Calculated properties

Pd3Zn3SnGe (Pm) by DFT-PBEsol → density of states within about 0.2 eV of the Fermi energy 0.287 states/eV per atom